First-principles data

Ti2CaBaO6 (#123), ordering with P4/mmm symmetry, 67% of pairs unlike by LAK (remark: doubtful: it includes the strain energy of another functional's geometry) -> relative energy vs. Fm-3m ordering -9.266 meV atom⁻¹